Simulation summary

(1 1 0)-oriented Nb<sub>3</sub>V surface (#225), 6.8 Å film
functional: DFT (PBEsol)
surface energy: 2.38 J/m²

L12 PdCu3 (Pm-3m), Sn substituting for Pd, 1 in 8
functional: hybrid DFT (HSE06)
density of states within about 0.4 eV of the Fermi level: 0.198 states/eV per atom

(11-20)-oriented TiNb<sub>3</sub>CN<sub>3</sub> surface (#160), 7.7 Å film
functional: DFT (r2SCAN)
mean distance to the nearest neighbour: 2.047 Å
distance between the film's outermost nuclei: 6.566 Å
shortest distance between two atoms: 1.912 Å

(0 0 1)-oriented Ca<sub>2</sub>BiF surface (#14), 6.9 Å film
functional: hybrid DFT (HSE06)
surface energy: 0.38 J/m²